Relaxed structures from a DFT study of these cases:
- a 2-atom Pd cluster on monolayer 1T-PtSe2
- a single Pd adatom on monolayer 1T-PtSe2
- a 3-atom Pd cluster on monolayer 1T-PtSe2
- a 4-atom Pd cluster on monolayer 1T-PtSe2
- a 5-atom Pd cluster on monolayer 1T-PtSe2
- a 6-atom Pd cluster on monolayer 1T-PtSe2

They can include metastable forms and reference structures, such as a clean host or a free molecule. Learned potentials proposed many of the starting structures, and made any amorphous part.

A slab (Pd3Pt16Se32), relaxed in rev-vdW-DF2:
51
Lattice="14.8747 0 0 7.4374 12.8819 0 0 0 21.3984" pbc="T T F"
Se 11.157 2.146 1.877
Se 7.374 2.111 2.003
Se 14.937 2.109 2.004
Se 9.297 5.44 2.001
Se 13.015 5.439 2.001
Se 11.156 8.636 1.987
Se 9.336 11.785 1.989
Se 12.975 11.785 1.988
Se 16.672 11.772 2.004
Se 20.516 11.774 2.005
Se 3.719 2.168 2.073
Se 5.58 5.365 2.108
Se 16.732 5.365 2.108
Se 7.42 8.579 2.071
Se 14.894 8.578 2.072
Se 18.593 8.591 2.108
Pt 11.156 -0.001 3.216
Pt 9.296 3.221 3.212
Pt 13.016 3.221 3.214
Pt 11.156 6.503 3.34
Pt 13.008 9.666 3.348
Pt 7.491 12.851 3.345
Pt 11.156 12.874 3.349
Pt 14.821 12.851 3.341
Pt 1.857 3.205 3.408
Pt 5.58 3.205 3.409
Pt 3.719 6.441 3.434
Pt 7.451 6.447 3.406
Pt 14.861 6.447 3.407
Pt 5.59 9.67 3.407
Pt 9.304 9.666 3.35
Pt 16.722 9.67 3.41
Se 9.294 1.074 4.614
Se 13.016 1.073 4.616
Se 11.155 4.297 4.611
Se 1.872 1.048 4.707
Se 5.566 1.047 4.705
Se 7.519 4.249 4.708
Se 14.795 4.249 4.708
Se 9.313 7.537 4.704
Se 12.999 7.538 4.704
Se 7.465 10.736 4.706
Se 11.157 10.735 4.674
Se 14.846 10.738 4.705
Se 18.594 10.825 4.708
Se 3.718 4.283 4.752
Se 5.588 7.52 4.751
Se 16.723 7.519 4.752
Pd 11.152 0.497 6.141
Pd 9.709 2.986 6.134
Pd 12.589 2.982 6.135

A slab (Pd3Pt16Se32, net moment 1.5 μB), relaxed in PBEsol:
51
Lattice="14.8016 0 0 7.4008 12.8186 0 0 0 21.2933" pbc="T T F"
Se 3.725 2.121 2.031
Se 7.403 2.138 2.046
Se 11.087 2.132 2.04
Se 14.786 2.127 2.019
Se 16.65 5.37 2.031
Se 18.505 8.547 2.046
Se 14.801 8.569 2.036
Se 12.971 11.738 2.036
Se 16.645 11.746 2.031
Se 20.341 11.74 2.04
Se 5.549 5.34 2.053
Se 9.254 5.343 2.055
Se 12.953 5.345 2.054
Se 7.404 8.547 2.055
Se 11.1 8.545 2.057
Se 9.255 11.749 2.055
Pt 7.405 0 3.338
Pt 1.854 3.207 3.298
Pt 5.552 3.203 3.346
Pt 9.249 3.204 3.346
Pt 12.942 3.194 3.338
Pt 7.401 6.409 3.347
Pt 14.804 6.43 3.345
Pt 18.501 6.412 3.345
Pt 5.549 9.612 3.346
Pt 12.955 9.616 3.346
Pt 16.654 9.618 3.338
Pt 11.12 12.81 3.346
Pt 18.497 12.816 3.332
Pt 22.188 12.816 3.338
Pt 11.102 6.41 3.355
Pt 9.252 9.615 3.355
Se 1.836 1.087 4.603
Se 5.56 1.065 4.641
Se 9.252 1.065 4.636
Se 12.947 1.065 4.641
Se 3.681 4.262 4.628
Se 7.4 4.274 4.645
Se 11.103 4.267 4.644
Se 14.81 4.251 4.603
Se 5.551 7.476 4.645
Se 9.249 7.477 4.648
Se 12.954 7.484 4.647
Se 16.653 7.487 4.641
Se 7.397 10.687 4.644
Se 11.108 10.681 4.647
Se 14.807 10.685 4.637
Se 18.5 10.685 4.636
Pd 1.455 1.522 6.85
Pd 14.997 3.711 6.85
Pd 15.249 2.398 8.98

A slab (Pd3Pt16Se32, net moment 1.8 μB), relaxed in rev-vdW-DF2:
51
Lattice="14.8747 0 0 7.4374 12.8819 0 0 0 21.3984" pbc="T T F"
Se 3.743 2.131 2.015
Se 7.441 2.15 2.033
Se 11.139 2.14 2.026
Se 14.861 2.139 2.005
Se 5.579 5.368 2.041
Se 9.298 5.37 2.044
Se 13.015 5.372 2.036
Se 16.733 5.397 2.014
Se 7.439 8.588 2.044
Se 11.154 8.587 2.043
Se 14.874 8.613 2.019
Se 18.597 8.589 2.033
Se 9.301 11.806 2.037
Se 13.036 11.796 2.019
Se 16.73 11.806 2.019
Se 20.438 11.797 2.026
Pt 1.865 3.224 3.315
Pt 7.442 -0.001 3.354
Pt 5.579 3.218 3.362
Pt 9.294 3.22 3.366
Pt 13.005 3.21 3.352
Pt 7.437 6.441 3.371
Pt 11.157 6.441 3.371
Pt 18.592 6.443 3.362
Pt 14.876 6.463 3.358
Pt 5.576 9.66 3.366
Pt 9.297 9.662 3.371
Pt 13.019 9.664 3.361
Pt 16.735 9.666 3.354
Pt 11.176 12.872 3.358
Pt 18.588 12.879 3.354
Pt 22.298 12.878 3.351
Se 1.847 1.089 4.641
Se 14.882 4.276 4.64
Se 5.586 1.07 4.688
Se 9.296 1.07 4.687
Se 13.011 1.071 4.687
Se 3.701 4.284 4.677
Se 7.435 4.293 4.696
Se 11.16 4.288 4.693
Se 5.576 7.513 4.696
Se 9.297 7.515 4.699
Se 13.019 7.52 4.694
Se 16.734 7.523 4.687
Se 7.434 10.742 4.693
Se 11.162 10.734 4.694
Se 14.88 10.738 4.685
Se 18.59 10.736 4.687
Pd 1.474 1.521 6.924
Pd 15.069 3.747 6.924
Pd 15.297 2.396 9.088

A slab (Pd4Pt16Se32), relaxed in r2SCAN+rVV10:
52
Lattice="14.7368 0 0 7.3684 12.7624 0 0 0 21.2" pbc="T T F"
Se 7.25 8.44 1.942
Se 11.036 8.432 1.86
Se 9.136 11.722 1.86
Se 12.951 11.731 1.859
Se 3.703 2.252 1.963
Se 5.529 5.334 2.011
Se 16.574 5.315 2.041
Se 14.855 8.462 1.963
Se 18.436 8.503 2.011
Se 11.052 2.126 2.077
Se 14.749 2.131 2.062
Se 7.369 2.151 2.059
Se 9.2 5.309 2.06
Se 12.904 5.326 2.062
Se 16.6 11.687 2.059
Se 20.251 11.694 2.06
Pt 3.675 0.029 3.118
Pt 9.163 9.544 3.117
Pt 12.915 9.55 3.119
Pt 3.692 6.386 3.337
Pt 11.047 6.396 3.347
Pt 7.378 12.75 3.347
Pt 14.724 12.755 3.332
Pt 1.861 3.211 3.366
Pt 5.527 3.229 3.366
Pt 9.209 3.194 3.4
Pt 12.907 3.197 3.383
Pt 7.347 6.381 3.359
Pt 14.763 6.387 3.366
Pt 5.515 9.553 3.359
Pt 16.613 9.553 3.367
Pt 18.424 12.76 3.4
Se 11.044 10.63 4.35
Se 5.421 1.025 4.646
Se 9.21 7.526 4.649
Se 7.438 10.595 4.649
Se 14.651 10.563 4.646
Se 1.911 1.001 4.651
Se 9.179 1.045 4.712
Se 12.921 1.061 4.708
Se 3.691 4.278 4.695
Se 7.369 4.268 4.719
Se 11.063 4.278 4.708
Se 14.747 4.26 4.714
Se 5.515 7.438 4.686
Se 16.603 7.439 4.695
Se 12.875 7.536 4.65
Se 18.433 10.629 4.719
Pd 9.559 9.775 6.035
Pd 12.426 9.715 6.102
Pd 10.941 12.288 6.101
Pd 13.707 12.169 6.213

A slab (Pd4Pt16Se32), relaxed in r2SCAN+rVV10:
52
Lattice="14.7368 0 0 7.3684 12.7624 0 0 0 21.2" pbc="T T F"
Se 11.042 2.081 1.928
Se 9.178 5.33 1.93
Se 12.931 5.346 1.926
Se 11.065 8.606 1.946
Se 3.682 2.124 1.996
Se 7.276 2.071 1.955
Se 14.813 2.093 1.958
Se 5.522 5.315 2.045
Se 16.581 5.316 2.047
Se 7.372 8.502 2.038
Se 14.74 8.516 2.042
Se 9.213 11.702 1.993
Se 12.881 11.704 1.987
Se 16.572 11.694 2.046
Se 20.261 11.709 2.043
Se 18.419 8.507 2.05
Pt 9.159 3.16 3.203
Pt 12.928 3.17 3.19
Pt 11.052 6.434 3.199
Pt 0.023 0.002 3.333
Pt 3.681 0.001 3.323
Pt 1.854 3.177 3.344
Pt 5.51 3.175 3.341
Pt 9.222 9.591 3.327
Pt 12.89 9.598 3.337
Pt 14.707 12.753 3.338
Pt 11.05 0.01 3.354
Pt 3.685 6.379 3.374
Pt 7.381 6.371 3.353
Pt 14.728 6.377 3.351
Pt 5.535 9.575 3.358
Pt 16.578 9.572 3.375
Se 11.059 4.252 4.478
Se 1.853 1.058 4.668
Se 5.51 1.054 4.667
Se 9.196 1.081 4.675
Se 12.908 1.11 4.67
Se 3.685 4.245 4.689
Se 7.4 4.212 4.658
Se 14.7 4.223 4.672
Se 5.545 7.443 4.687
Se 9.263 7.438 4.653
Se 12.873 7.443 4.671
Se 16.568 7.437 4.695
Se 7.382 10.642 4.676
Se 11.052 10.649 4.662
Se 14.728 10.641 4.688
Se 18.43 10.646 4.69
Pd 9.649 3.161 6.056
Pd 12.645 3.346 6.06
Pd 11.288 6.026 6.053
Pd 11.073 4.257 7.934

A slab (Pd4Pt16Se32), relaxed in r2SCAN+rVV10:
52
Lattice="14.7368 0 0 7.3684 12.7624 0 0 0 21.2" pbc="T T F"
Se 3.686 2.069 1.865
Se 5.587 5.357 1.863
Se 16.516 5.359 1.861
Se 18.418 8.631 1.937
Se 7.481 2.059 1.97
Se 11.053 2.133 2.049
Se 14.626 2.064 1.967
Se 7.369 8.518 2.05
Se 9.193 11.685 2.043
Se 12.914 11.682 2.045
Se 16.604 11.692 2.005
Se 20.238 11.694 2.003
Se 9.221 5.298 2.074
Se 12.884 5.301 2.073
Se 11.053 8.499 2.076
Se 14.735 8.517 2.051
Pt 5.558 3.182 3.136
Pt 16.551 3.183 3.133
Pt 18.421 6.432 3.115
Pt 3.685 0.009 3.324
Pt 7.353 6.378 3.342
Pt 14.752 6.377 3.345
Pt 20.249 9.593 3.347
Pt 18.421 12.759 3.349
Pt 9.222 3.168 3.387
Pt 12.884 3.17 3.386
Pt 11.052 6.371 3.403
Pt 9.205 9.57 3.389
Pt 12.899 9.569 3.392
Pt 16.59 9.592 3.351
Pt 14.768 12.743 3.358
Pt 22.075 12.747 3.353
Se 3.685 4.274 4.359
Se 1.84 1.164 4.631
Se 5.529 1.163 4.633
Se 5.458 7.413 4.644
Se 16.648 7.411 4.646
Se 9.22 1.041 4.702
Se 12.885 1.043 4.698
Se 7.274 4.236 4.663
Se 11.053 4.244 4.736
Se 14.834 4.232 4.662
Se 9.184 7.432 4.708
Se 12.92 7.43 4.71
Se 7.355 10.634 4.702
Se 14.748 10.632 4.708
Se 18.421 10.644 4.683
Se 11.051 10.666 4.7
Pd 3.684 6.074 6.025
Pd 5.173 3.682 6.15
Pd 3.686 1.355 6.23
Pd 2.203 3.688 6.155

A slab (Pd4Pt16Se32), relaxed in r2SCAN+rVV10:
52
Lattice="14.7368 0 0 7.3684 12.7624 0 0 0 21.2" pbc="T T F"
Se 7.33 2.143 1.933
Se 11.091 2.143 1.934
Se 16.579 11.666 1.903
Se 5.53 5.314 2.025
Se 12.891 5.314 2.025
Se 16.579 5.297 2.038
Se 9.21 5.396 1.951
Se 7.39 8.519 1.99
Se 11.031 8.52 1.99
Se 14.716 8.488 1.997
Se 18.442 8.488 1.997
Se 9.211 11.71 2.038
Se 12.803 11.666 1.979
Se 20.355 11.666 1.979
Se 3.675 2.104 2.066
Se 14.746 2.104 2.067
Pt 9.21 3.228 3.198
Pt 14.717 12.743 3.22
Pt 18.441 12.743 3.22
Pt 5.535 3.19 3.349
Pt 12.886 3.19 3.348
Pt 3.689 6.375 3.348
Pt 7.379 6.408 3.325
Pt 11.042 6.408 3.324
Pt 14.732 6.376 3.348
Pt 5.54 9.564 3.335
Pt 9.211 9.579 3.34
Pt 12.881 9.565 3.335
Pt 16.579 9.558 3.281
Pt 1.842 3.181 3.385
Pt 7.381 12.748 3.387
Pt 11.04 12.748 3.387
Se 9.21 1.05 4.495
Se 14.791 10.673 4.627
Se 18.367 10.672 4.626
Se 1.842 1.06 4.732
Se 5.621 1.072 4.692
Se 12.799 1.072 4.692
Se 3.699 4.254 4.692
Se 7.41 4.27 4.656
Se 11.012 4.271 4.656
Se 14.722 4.254 4.692
Se 5.531 7.446 4.668
Se 12.89 7.447 4.668
Se 9.211 7.455 4.661
Se 16.579 7.458 4.654
Se 7.366 10.615 4.688
Se 11.055 10.615 4.688
Pd 9.212 3.393 6.133
Pd 16.581 11.739 6.135
Pd 7.66 1.188 6.318
Pd 10.764 1.19 6.315

A slab (Pd4Pt16Se32), relaxed in r2SCAN+rVV10:
52
Lattice="14.7368 0 0 7.3684 12.7624 0 0 0 21.2" pbc="T T F"
Se 9.118 5.264 1.948
Se 12.895 5.267 1.909
Se 16.672 5.263 1.948
Se 11.009 8.533 1.909
Se 14.781 8.534 1.909
Se 12.893 11.807 1.947
Se 3.689 2.13 1.997
Se 7.364 2.131 1.996
Se 11.048 2.126 2.048
Se 14.741 2.125 2.048
Se 5.527 5.312 1.997
Se 7.365 8.505 2.048
Se 18.424 8.505 2.049
Se 9.211 11.703 2.048
Se 16.578 11.703 2.048
Se 20.262 11.698 2.06
Pt 11.008 6.356 3.175
Pt 14.782 6.356 3.173
Pt 12.895 9.624 3.173
Pt 3.692 0.023 3.343
Pt 7.359 0.023 3.342
Pt 1.866 3.186 3.344
Pt 5.526 3.191 3.326
Pt 9.187 3.187 3.343
Pt 3.699 6.362 3.342
Pt 7.354 6.362 3.343
Pt 0.004 0.002 3.378
Pt 11.048 0.002 3.378
Pt 12.895 3.205 3.353
Pt 5.526 9.567 3.378
Pt 9.223 9.565 3.353
Pt 16.566 9.565 3.353
Se 12.896 7.446 4.448
Se 1.852 1.069 4.694
Se 5.526 1.081 4.671
Se 9.198 1.07 4.693
Se 12.895 1.082 4.698
Se 3.699 4.245 4.671
Se 7.354 4.245 4.671
Se 11.039 4.305 4.664
Se 14.75 4.304 4.664
Se 5.526 7.431 4.693
Se 9.248 7.408 4.664
Se 16.542 7.407 4.664
Se 7.384 10.626 4.698
Se 11.103 10.622 4.664
Se 14.686 10.623 4.663
Se 18.405 10.626 4.697
Pd 11.335 6.544 6.026
Pd 14.459 6.536 6.025
Pd 12.89 9.255 6.024
Pd 12.902 7.45 7.897

A slab (Pd4Pt16Se32), relaxed in r2SCAN+rVV10:
52
Lattice="14.7368 0 0 7.3684 12.7624 0 0 0 21.2" pbc="T T F"
Se 7.277 2.074 1.947
Se 11.053 2.079 1.914
Se 9.168 5.342 1.914
Se 12.937 5.342 1.914
Se 11.051 8.614 1.947
Se 3.684 2.122 1.995
Se 14.825 2.075 1.951
Se 5.525 5.316 2.047
Se 16.581 5.315 2.047
Se 7.369 8.511 2.047
Se 14.736 8.511 2.046
Se 9.214 11.702 1.996
Se 12.888 11.703 1.992
Se 16.576 11.698 2.046
Se 20.267 11.697 2.047
Se 18.422 8.508 2.059
Pt 9.166 3.165 3.177
Pt 12.937 3.166 3.181
Pt 11.053 6.433 3.177
Pt 3.683 0 3.325
Pt 1.857 3.172 3.342
Pt 5.511 3.172 3.34
Pt 9.219 9.595 3.342
Pt 12.886 9.595 3.338
Pt 7.392 12.758 3.343
Pt 14.712 12.758 3.339
Pt 11.053 0.013 3.353
Pt 3.685 6.376 3.376
Pt 7.381 6.374 3.356
Pt 14.725 6.374 3.354
Pt 5.531 9.574 3.378
Pt 16.575 9.574 3.375
Se 11.053 4.255 4.462
Se 1.857 1.055 4.669
Se 5.511 1.055 4.668
Se 9.195 1.109 4.665
Se 12.908 1.113 4.666
Se 3.685 4.241 4.691
Se 7.404 4.214 4.665
Se 14.702 4.217 4.666
Se 5.541 7.435 4.697
Se 9.263 7.433 4.665
Se 12.848 7.436 4.665
Se 16.565 7.437 4.696
Se 7.379 10.641 4.692
Se 14.725 10.642 4.689
Se 11.053 10.652 4.668
Se 18.42 10.652 4.697
Pd 9.487 3.319 6.026
Pd 12.615 3.35 6.037
Pd 11.079 6.077 6.027
Pd 11.034 4.265 7.889

A slab (Pd4Pt16Se32), relaxed in PBEsol:
52
Lattice="14.8016 0 0 7.4008 12.8186 0 0 0 21.2933" pbc="T T F"
Se 5.633 5.399 1.849
Se 16.57 5.399 1.849
Se 3.7 2.049 1.856
Se 7.544 2.049 2.007
Se 14.658 2.048 2.007
Se 18.502 8.704 1.972
Se 11.101 2.14 2.116
Se 9.265 5.32 2.132
Se 12.937 5.32 2.132
Se 11.101 8.545 2.148
Se 7.4 8.564 2.113
Se 14.803 8.564 2.113
Se 9.221 11.741 2.118
Se 12.982 11.741 2.118
Se 16.679 11.74 2.072
Se 20.325 11.74 2.072
Pt 5.591 3.193 3.065
Pt 16.611 3.193 3.065
Pt 18.502 6.466 3.056
Pt 3.7 0.017 3.342
Pt 9.263 3.18 3.419
Pt 12.939 3.18 3.419
Pt 7.381 6.404 3.355
Pt 11.101 6.4 3.435
Pt 14.821 6.404 3.354
Pt 9.243 9.616 3.431
Pt 12.96 9.616 3.431
Pt 16.668 9.632 3.385
Pt 20.336 9.632 3.385
Pt 14.85 12.797 3.395
Pt 18.502 12.813 3.386
Pt 22.155 12.797 3.395
Se 3.7 4.287 4.244
Se 1.826 1.209 4.608
Se 5.575 1.209 4.608
Se 7.276 4.242 4.622
Se 14.926 4.242 4.622
Se 5.453 7.41 4.61
Se 16.749 7.411 4.61
Se 9.269 1.048 4.712
Se 12.934 1.048 4.712
Se 11.101 4.266 4.739
Se 9.217 7.459 4.707
Se 12.985 7.459 4.707
Se 7.382 10.676 4.72
Se 11.101 10.728 4.704
Se 14.82 10.676 4.719
Se 18.502 10.688 4.694
Pd 3.7 5.999 5.931
Pd 2.213 3.548 5.988
Pd 5.187 3.549 5.989
Pd 3.701 1.223 6.118

A slab (Pd4Pt16Se32), relaxed in rev-vdW-DF2:
52
Lattice="14.8747 0 0 7.4374 12.8819 0 0 0 21.3984" pbc="T T F"
Se 3.719 2.084 1.877
Se 5.646 5.412 1.877
Se 16.666 5.412 1.877
Se 7.559 2.075 2
Se 14.753 2.075 2
Se 18.593 8.722 1.96
Se 16.763 11.806 2.038
Se 20.424 11.806 2.036
Se 11.156 2.153 2.089
Se 9.309 5.346 2.111
Se 13.004 5.346 2.112
Se 7.436 8.598 2.082
Se 11.156 8.578 2.113
Se 14.876 8.598 2.084
Se 9.273 11.792 2.078
Se 13.039 11.792 2.079
Pt 5.61 3.211 3.143
Pt 16.702 3.211 3.144
Pt 18.594 6.498 3.123
Pt 3.719 0.01 3.351
Pt 9.309 3.197 3.429
Pt 13.004 3.197 3.429
Pt 7.421 6.436 3.374
Pt 11.156 6.43 3.442
Pt 14.892 6.436 3.376
Pt 9.29 9.659 3.426
Pt 13.022 9.658 3.426
Pt 16.748 9.685 3.383
Pt 20.439 9.685 3.382
Pt 14.91 12.862 3.394
Pt 18.594 12.88 3.388
Pt 22.277 12.862 3.392
Se 3.719 4.315 4.365
Se 9.306 1.051 4.744
Se 13.007 1.05 4.744
Se 1.864 1.184 4.658
Se 5.573 1.185 4.658
Se 7.326 4.271 4.692
Se 14.987 4.271 4.693
Se 5.501 7.476 4.668
Se 9.268 7.499 4.747
Se 13.044 7.499 4.747
Se 16.812 7.476 4.669
Se 7.423 10.731 4.743
Se 14.888 10.731 4.744
Se 18.594 10.744 4.721
Se 11.156 10.767 4.733
Se 11.156 4.285 4.78
Pd 3.719 6.131 6.05
Pd 2.224 3.718 6.182
Pd 5.216 3.716 6.18
Pd 3.718 1.379 6.268

A slab (Pd4Pt16Se32), relaxed in PBEsol:
52
Lattice="14.8016 0 0 7.4008 12.8186 0 0 0 21.2933" pbc="T T F"
Se 12.951 5.276 1.923
Se 11.045 8.579 1.923
Se 14.858 8.578 1.924
Se 7.394 2.14 2.05
Se 5.55 5.333 2.05
Se 9.142 5.278 1.986
Se 16.761 5.278 1.986
Se 12.951 11.877 1.986
Se 3.707 2.14 2.05
Se 11.095 2.135 2.105
Se 14.808 2.135 2.105
Se 7.396 8.541 2.105
Se 18.507 8.541 2.105
Se 9.253 11.757 2.105
Se 16.65 11.757 2.105
Se 20.352 11.75 2.121
Pt 11.051 6.38 3.145
Pt 14.851 6.38 3.146
Pt 12.951 9.672 3.146
Pt 0.005 0.003 3.407
Pt 3.711 0.025 3.367
Pt 7.39 0.024 3.367
Pt 11.096 0.003 3.407
Pt 1.877 3.202 3.367
Pt 5.551 3.205 3.352
Pt 9.224 3.201 3.366
Pt 12.952 3.224 3.372
Pt 3.716 6.388 3.367
Pt 7.385 6.388 3.366
Pt 5.551 9.608 3.407
Pt 9.268 9.604 3.371
Pt 16.635 9.604 3.372
Se 12.951 7.477 4.381
Se 11.089 4.346 4.64
Se 14.813 4.346 4.641
Se 9.309 7.431 4.64
Se 16.594 7.43 4.641
Se 11.171 10.656 4.641
Se 14.732 10.656 4.641
Se 1.864 1.076 4.691
Se 5.551 1.086 4.668
Se 9.237 1.076 4.69
Se 12.951 1.093 4.692
Se 3.716 4.264 4.668
Se 7.386 4.264 4.667
Se 5.551 7.462 4.69
Se 7.422 10.67 4.692
Se 18.481 10.67 4.692
Pd 11.38 6.57 5.947
Pd 14.521 6.57 5.948
Pd 12.95 9.291 5.948
Pd 12.949 7.476 7.791

A slab (Pd4Pt16Se32), relaxed in rev-vdW-DF2:
52
Lattice="14.8747 0 0 7.4374 12.8819 0 0 0 21.3984" pbc="T T F"
Se 13.015 5.314 1.936
Se 11.11 8.615 1.936
Se 14.921 8.615 1.936
Se 3.725 2.151 2.022
Se 7.431 2.151 2.022
Se 9.2 5.311 1.975
Se 16.831 5.311 1.975
Se 5.578 5.36 2.022
Se 13.015 11.921 1.975
Se 11.151 2.146 2.082
Se 14.88 2.145 2.082
Se 7.434 8.585 2.082
Se 18.597 8.584 2.082
Se 9.297 11.813 2.082
Se 16.733 11.813 2.081
Se 20.454 11.809 2.097
Pt 11.106 6.412 3.198
Pt 14.925 6.412 3.198
Pt 13.015 9.72 3.198
Pt 0.005 0.003 3.416
Pt 3.728 0.025 3.373
Pt 7.428 0.025 3.374
Pt 11.151 0.003 3.413
Pt 1.886 3.216 3.373
Pt 5.578 3.22 3.354
Pt 9.27 3.216 3.373
Pt 13.015 3.236 3.388
Pt 3.736 6.42 3.374
Pt 7.42 6.42 3.373
Pt 5.578 9.656 3.414
Pt 9.31 9.654 3.388
Pt 16.72 9.653 3.387
Se 13.015 7.514 4.467
Se 1.874 1.082 4.728
Se 5.578 1.093 4.703
Se 9.283 1.081 4.727
Se 13.015 1.094 4.735
Se 3.736 4.284 4.703
Se 7.421 4.284 4.703
Se 11.14 4.348 4.697
Se 14.89 4.348 4.697
Se 5.578 7.499 4.728
Se 9.335 7.474 4.697
Se 16.695 7.473 4.697
Se 7.455 10.724 4.735
Se 11.211 10.722 4.697
Se 14.82 10.721 4.697
Se 18.576 10.725 4.734
Pd 11.431 6.599 6.054
Pd 14.598 6.596 6.054
Pd 13.012 9.344 6.054
Pd 13.016 7.515 7.929

A slab (Pd5Pt16Se32), relaxed in r2SCAN+rVV10:
53
Lattice="14.7368 0 0 7.3684 12.7624 0 0 0 21.2" pbc="T T F"
Se 7.354 2.048 1.866
Se 11.163 2.09 1.943
Se 5.462 5.332 1.864
Se 9.272 5.346 1.858
Se 3.562 2.061 1.953
Se 14.726 2.111 1.978
Se 7.385 8.637 1.979
Se 9.226 11.703 2.025
Se 20.262 11.715 2.011
Se 12.916 5.303 2.054
Se 16.55 5.303 2.052
Se 11.045 8.542 2.071
Se 14.73 8.506 2.091
Se 18.437 8.528 2.054
Se 12.883 11.694 2.077
Se 16.581 11.704 2.06
Pt 5.489 3.159 3.126
Pt 9.233 3.167 3.113
Pt 7.367 6.402 3.123
Pt 0.007 0.007 3.318
Pt 11.081 0.011 3.342
Pt 16.541 3.162 3.349
Pt 3.688 6.37 3.323
Pt 11.044 6.374 3.324
Pt 3.662 0.004 3.375
Pt 7.368 0.014 3.355
Pt 12.926 3.165 3.356
Pt 14.735 6.373 3.406
Pt 9.207 9.614 3.39
Pt 12.89 9.577 3.413
Pt 16.591 9.58 3.383
Pt 20.277 9.616 3.363
Se 7.371 4.246 4.371
Se 9.206 1.152 4.645
Se 3.751 4.183 4.643
Se 10.98 4.179 4.64
Se 5.621 7.398 4.646
Se 1.817 1.058 4.688
Se 5.539 1.147 4.666
Se 12.918 1.051 4.678
Se 14.738 4.24 4.714
Se 9.111 7.396 4.657
Se 12.859 7.423 4.721
Se 16.613 7.436 4.708
Se 7.365 10.678 4.698
Se 11.054 10.653 4.737
Se 14.751 10.657 4.715
Se 18.428 10.656 4.704
Pd 5.95 3.339 6.094
Pd 8.839 3.363 6.086
Pd 4.629 5.81 6.207
Pd 10.154 5.838 6.206
Pd 7.392 5.893 6.167

A slab (Pd5Pt16Se32), relaxed in r2SCAN+rVV10:
53
Lattice="14.7368 0 0 7.3684 12.7624 0 0 0 21.2" pbc="T T F"
Se 18.418 8.462 1.939
Se 16.538 11.719 1.939
Se 3.676 2.121 2.037
Se 7.372 2.119 2.017
Se 14.738 2.132 2.041
Se 11.075 2.208 1.966
Se 5.521 5.326 2.016
Se 9.232 5.329 1.976
Se 12.904 5.332 1.987
Se 16.566 5.318 2.04
Se 7.45 8.487 1.966
Se 11.069 8.509 1.988
Se 14.667 8.467 1.967
Se 9.216 11.698 2.041
Se 12.886 11.689 2.04
Se 20.286 11.712 1.959
Pt 11.043 0.047 3.225
Pt 5.562 9.54 3.224
Pt 16.549 9.555 3.216
Pt 5.533 3.195 3.334
Pt 9.225 3.225 3.308
Pt 12.899 3.21 3.348
Pt 7.405 6.376 3.307
Pt 11.067 6.389 3.307
Pt 14.718 6.38 3.349
Pt 18.415 6.38 3.346
Pt 9.229 9.566 3.348
Pt 12.885 9.557 3.347
Pt 14.733 12.757 3.345
Pt 16.577 3.191 3.367
Pt 11.051 12.761 3.37
Pt 22.1 12.76 3.357
Se 18.412 10.63 4.501
Se 12.845 1.015 4.687
Se 1.835 1.061 4.694
Se 5.535 1.074 4.677
Se 9.189 1.083 4.658
Se 3.696 4.255 4.678
Se 7.381 4.261 4.652
Se 11.054 4.274 4.655
Se 14.735 4.259 4.69
Se 5.534 7.417 4.658
Se 9.228 7.436 4.655
Se 12.882 7.438 4.672
Se 16.571 7.487 4.68
Se 7.3 10.616 4.688
Se 11.057 10.63 4.691
Se 14.769 10.607 4.678
Pd 19.739 9.351 6.089
Pd 16.897 9.74 6.134
Pd 17.961 12.411 6.089
Pd 20.634 11.917 6.35
Pd 18.613 10.744 7.969

A slab (Pd5Pt16Se32), relaxed in r2SCAN+rVV10:
53
Lattice="14.7368 0 0 7.3684 12.7624 0 0 0 21.2" pbc="T T F"
Se 11.062 2.064 1.853
Se 14.848 2.059 1.946
Se 9.16 5.357 1.854
Se 12.967 5.359 1.861
Se 11.05 8.639 1.947
Se 3.664 2.121 2.021
Se 7.25 2.057 1.979
Se 7.366 8.535 2.044
Se 9.238 11.716 1.975
Se 12.88 11.683 2.024
Se 20.286 11.682 2.045
Se 5.502 5.297 2.062
Se 16.588 5.313 2.071
Se 14.735 8.52 2.073
Se 18.419 8.508 2.094
Se 16.545 11.687 2.065
Pt 9.19 3.178 3.12
Pt 12.933 3.178 3.114
Pt 11.061 6.42 3.115
Pt 11.056 0.011 3.316
Pt 7.38 6.379 3.317
Pt 9.217 9.616 3.341
Pt 7.41 12.747 3.342
Pt 11.049 12.761 3.339
Pt 1.849 3.169 3.368
Pt 5.491 3.163 3.376
Pt 3.683 6.373 3.41
Pt 14.725 6.374 3.353
Pt 5.535 9.576 3.402
Pt 12.878 9.588 3.373
Pt 16.57 9.574 3.411
Pt 14.693 12.745 3.378
Se 11.062 4.259 4.362
Se 12.92 1.158 4.633
Se 9.306 7.42 4.632
Se 1.853 1.048 4.686
Se 5.496 1.049 4.707
Se 9.208 1.168 4.651
Se 3.673 4.24 4.728
Se 7.46 4.198 4.651
Se 14.652 4.22 4.656
Se 5.565 7.424 4.714
Se 12.822 7.385 4.658
Se 16.555 7.43 4.724
Se 7.385 10.645 4.706
Se 14.72 10.632 4.731
Se 11.042 10.655 4.687
Se 18.423 10.679 4.714
Pd 12.553 3.453 6.092
Pd 11.126 5.941 6.099
Pd 11.075 1.078 6.215
Pd 9.638 3.433 6.167
Pd 8.327 5.858 6.213
